compound	space group	case	method	result
Zn7S4Se3	R3	neutral Se-on-S antisite defect (site 1 of 2), 28-atom simulation cell, with respect to the elemental phases	r2SCAN+D4	defect formation energy 0.43 eV
HfWCr4	F-43m	neutral Cr vacancy, 24-atom simulation cell, with respect to the elemental phases	PBEsol	defect formation energy 2.71 eV
PdSbF6	Fm-3m	-	PBEsol	electronic density of states near the Fermi level (within about 0.4 eV) 0.372 states/eV per atom
Y6GaAs2	-	(10-10) film, about 14 Å thick (on the ordered crystal's own axes)	r2SCAN	electronic density of states near the Fermi level (within about 0.2 eV) 1.092 states/eV per atom